Simulation summary

[r²SCAN on HSE06 geometries] wurtzite ZnO (P63mc), Mn on Zn's site, charge +2, spin 3/2, about Cs symmetry, nucleus: Zn with 4 O at 1.93 to 2.15 Å, 3.27 Å from the atom with the most spin: ⁶⁷Zn electric quadrupole coupling e²qQ/h = 30.7 MHz, N↑ − N↓ in the atom's Voronoi cell = 0.002 electrons